Calculated properties

Formula	Space group	Case	Functional	Remark	Orientationally averaged effective hole mass (harmonic average) [m₀]
BTe	Fmm2	+1.12% shear strain between [010] and [100]	TASK	doubtful	0.262
Cu2NbVO6	R3, #146	uniaxial ε_[0001] = -4.5%, ε_⊥ = 0	EV93	doubtful	2.925
InGa2Al4P7	Imm2, #44	-	PBEsol	-	0.328
CaV2O6	C2/m	-0.5% uniaxial strain along [010]	r2SCAN	doubtful	3.332
C6H18AlCl3N2	Pnma, #62	-1% strain applied along the [100] axis	rVV10	doubtful	2.907
La2Si2O7	C2/m, #12	-	MVS	doubtful	1.315
TlGaF6	R-3, #148	(0001) biaxial strain, ε = +1.5%	TASK	doubtful	2.544
C3H6N8	P-1, #2	pressure: 3 GPa	rVV10	doubtful	3.089